Computed values

Formula & System & Theory & Remark & net GPC (Ru, 200 °C) [atoms/nm²] & net GPC (Ru, 300 °C) [atoms/nm²] & net GPC (Ru, 400 °C) [atoms/nm²] \\
\hline
thermal ALD of Ru on Ru(0001) from Ru(Me-amd)2(CO)2, then Si2H6 & doses: 10 Pa for 2 s then 100 Pa for 10 s, with 5 s purges, Me-amd: N,N'-dimethylacetamidinate & a mean-field microkinetic model on optB88-vdW//rev-vdW-DF2 (worse than guessing on published processes) & this model missed its lab check; the model has no sink for the precursor's carbon, so any that stays limits growth; no growth of Ru, with solid SiC favoured; that may be false, as this functional puts deposition too far uphill & 0.00 & 0.00 & 0.00 \\